{"formula": "RbLiBi2Se4", "sg": "Cmcm", "xc": "r2SCAN+rVV10", "mean Bader charge (Rb) [e]": 0.81, "mean Bader charge (Li) [e]": 0.87, "mean Bader charge (Bi) [e]": 1.18, "mean Bader charge (Se) [e]": -1.01}
{"formula": "LaMg14Ni", "sg": "Amm2", "xc": "r2SCAN meta-GGA", "resistivity times mean free path along worst axis [×10⁻¹⁶ Ω m²]": 29.5}